Calculations on a pair made of a phosphorus-site vacancy and nitrogen replacing phosphorus in cubic InP (F-43m) (charge +3, atom: P with 4 In at 2.53 to 2.61 Å, 4.1 Å from the defect) with PBEsol ΔSCF on r2SCAN geometries (remark: such values missed their lab check, which had only other elements; one k-point can split like atoms by about 0.3 eV) yield a core-level P 2p binding-energy shift (relative to the perfect crystal) of 0.76 eV.